{"formula": "RaPtCl6", "sg": "R-3m", "xc": "PBEsol", "enthalpy of formation [eV per atom]": -1.29}
{"formula": "NaSrLaF6", "sg": "P3", "case": "O substituting for F (next to 8 F, 1 La, 1 Na and 2 Sr), 8.33% O", "xc": "HSE06", "cell length a [Å]": 6.259, "cell length c [Å]": 3.853, "mean dopant-site bond length (CN = 12) [Å]": 2.807, "change in cell volume per atom [%]": 1.032}
{"formula": "Ba3Cu2O6", "sg": "I4/mmm", "xc": "PBEsol", "cell length a [Å]": 3.917, "cell length c [Å]": 21.18, "crystallographic density D_x [g cm⁻³]": 6.492, "average nearest-neighbor distance [Å]": 2.159, "shortest nearest-neighbor distance [Å]": 1.963}
{"formula": "SrSnS₂", "sg": "No. 11", "case": "(100) facet, film 4.2 angstroms in thickness", "xc": "r²SCAN", "E_vac − E_CBM [eV]": 2.26}
{"formula": "HgZn2Se3", "sg": "Cc", "xc": "PBEsol", "calculated largest energy gap near the Fermi level [eV]": 0.364, "calculated E_LUMO − E_HOMO [eV]": 0.364}
{"formula": "CoPdNi3", "sg": "Cm", "case": "(010) surface, 3.8 Å film", "xc": "PBEsol", "total magnetic moment per atom [Bohr magnetons per atom]": 0.94}
{"formula": "NaFe₂Sb₂", "sg": "No. 139", "case": "(100) facet, film 5.2 angstroms in thickness", "xc": "PBEsol", "DOS near E_F (about ±0.2 eV) [states/eV per atom]": 0.549, "spin polarisation in the vicinity of the Fermi level [%]": -4.60, "largest atomic spin magnetic moment [μ_B]": 2.452}
{"formula": "Sc₃ZnN", "sg": "No. 74", "xc": "PBEsol", "cell length a [Å]": 6.168, "b lattice parameter [Å]": 8.651, "cell length c [Å]": 6.123}